Task: estimate the a symmetry test for piezoelectricity result for Na<sub>2</sub>SbAsF<sub>12</sub> [P-3, #147].
Answer: maximum energy harvesting figure of merit e<sub>31</sub>,f²/ε 0.0 GPa, hydrostatic piezoelectric strain constant 0.0 pC/N, max. piezoelectric shear coefficient d<sub>shear</sub> 0.0 pC/N and max. thickness-shear k² 0.0 %

Q: What does a symmetry test for piezoelectricity give for NaLi3I4 [R-3m]?
A: The maximum energy harvesting figure of merit e<sub>31</sub>,f²/ε is 0.0 GPa, the hydrostatic piezoelectric strain constant is 0.0 pC/N, the max. piezoelectric shear coefficient d<sub>shear</sub> is 0.0 pC/N and the max. thickness-shear k² is 0.0 %.

Q: What does a symmetry test for piezoelectricity give for Rb2W4O13 [P21/c]?
A: The maximum energy harvesting figure of merit e<sub>31</sub>,f²/ε is 0.0 GPa, the hydrostatic piezoelectric strain constant is 0.0 pC/N, the max. piezoelectric shear coefficient d<sub>shear</sub> is 0.0 pC/N and the max. thickness-shear k² is 0.0 %.

Q: What does a symmetry test for piezoelectricity give for NaHoTi2O6 [P21/m]?
A: The maximum energy harvesting figure of merit e<sub>31</sub>,f²/ε is 0.0 GPa, the hydrostatic piezoelectric strain constant is 0.0 pC/N, the max. piezoelectric shear coefficient d<sub>shear</sub> is 0.0 pC/N and the max. thickness-shear k² is 0.0 %.